crystal	case	functional	remark	result
gas-phase reaction Al(CH3CH(CH3)O)(C2H5)2 → Al(CH3CH(CH3)O)(C2H5) + C2H5	-	a collision-limit estimate on ωB97M-V//PBE0-D3(BJ) with Lindemann falloff	not checked against measurements	log10 of the upper-bound rate coefficient in s⁻¹ (300 °C, 100 Pa N2 buffer gas) -9.7
amorphous In-Ga-Zn-O (In:Ga:Zn = 4:2:3)	O atom (bonded to 2 In and 1 Zn; 3.08 Å from the defect) at interstitial H (charge -1; as H on metal; nearest metals In at 1.9 Å, Ga at 2.0 Å, Ga at 2.1 Å, Ga at 2.8 Å and Zn at 3.4 Å)	r2SCAN	such values missed their lab check; a learned potential made the glass; usually not the lowest form at this charge	¹⁷O NMR quadrupolar coupling parameter C_Q 4.79 MHz; quadrupolar asymmetry parameter ηQ 0.67